DFT results

Calculations on a neutral missing Sc atom in In2ScAlO6 (P-6m2) (40-atom supercell) with DFT-PBEsol yield an average displacement of first-nearest-neighbor atoms away from the defect site of 0.071 angstrom and a largest displacement of a host atom of 0.536 angstrom. Calculations on γ-Nb4N3 (I4/mmm) with DFT-PBE yield a DOS near E_F (about ±0.4 eV) of 0.392 states/eV per atom. With DFT-PBE, we obtain for TaMoN2 (P-3m1) a DOS near E_F (about ±0.4 eV) of 0.378 states/eV per atom. Calculations on NbV2WSi8 (Pmmm) with DFT-r2SCAN yield a DOS near E_F (about ±0.4 eV) of 0.316 states/eV per atom.